DFT results

AlGa<sub>3</sub>NSb<sub>3</sub> in R3m / LAK / reflectivity R(λ = 589 nm) 32.44 % / index of refraction n for 589 nm light 3.486 / extinction coefficient k at 589 nm 0.718 / index of refraction n for 193 nm light 1.093 / extinction coefficient k at 193 nm 2.274
FeSi in P2<sub>1</sub>/c, uniaxial strain ε = +1.6% along [100] / CHGNet 0.3.0 (machine-learned potential) / mean atomic volume 11.0 A^3/atom
BaHTeI in P6<sub>3</sub>mc / HSE06 / calculated lowest direct band-gap energy E<sub>dir</sub> 3.497 eV / hole conductivity effective mass (directional harmonic mean) 1.131 mₑ
Mn5P3 in I4/mcm / MACE-MPA-0 (machine-learned potential) / single-crystal elastic constant C44 102.4 GPa / Hill-averaged Poisson ratio 0.297 / speed of sound (longitudinal, polycrystalline) 5.502 km s⁻¹ / polycrystalline transverse sound velocity 2.954 km s⁻¹ / elastic-constant Debye temperature T<sub>D</sub> 443.4 K
Ni<sub>4</sub>Pd<sub>3</sub>Fe in I4/mmm / EAM (force field) / single-crystal elastic constant C44 79.36 GPa / Hill-averaged Poisson ratio 0.354 / speed of sound (longitudinal, polycrystalline) 4.628 km s⁻¹ / polycrystalline transverse sound velocity 2.198 km s⁻¹ / elastic-constant Debye temperature T<sub>D</sub> 315.6 K
Ru<sub>2</sub>Ta<sub>3</sub>CN<sub>4</sub> in P3m1 / WC / mean atomic volume 10.6 A^3/atom
WHfSi in P-62m / r2SCAN / D<sub>calc</sub> 13.21 g/cm3 / average nearest-neighbour interatomic distance 2.618 Å / unit-cell edge length a 7.016 Å / unit-cell edge length c 3.453 Å / average W-site bond length (4 nearest neighbors) 2.572 Å
ZnBe4SeTe4 in Imm2 / MS1 (remark: doubtful: it includes the strain energy of another functional's geometry) / ΔH<sub>f</sub> -0.51 eV/atom